## AgMnSnS4 (Imma), at 600 K
DFT (r2SCAN) results
cubic forces at classical thermal displacements percent of harmonic: 29
four phonon percent of heat carrying phonons scattering: 15
tunnelling percent of conductivity: 22

## Ba2CuO2F (R-3m), electrons
r²SCAN + spin-orbit coupling results
Seebeck coefficient at 300 K (doping 1e+18 per cm³): -638 μV/K
Seebeck coefficient at 300 K (doping 1e+19 per cm³): -440 μV/K
Seebeck coefficient at 300 K (doping 1e+20 per cm³): -245 μV/K
Seebeck coefficient at 300 K (doping 1e+21 per cm³): -82 μV/K